DFT results

HSE06-D3(BJ) on r2SCAN+rVV10 geometries gives an antiparallel bilayer of Bi2Se3 on InSe midway between AbbA BaCbA and AbbA CbAcB stacking (atomic planes listed from the bottom, A/B/C for anions, layers strained to share one in-plane unit cell) (remark: not checked against measurements; sensitive to the layer spacing, which this method didn't relax) an energy relative to AbbA BaCbA stacking of 20.71 meV per unit cell.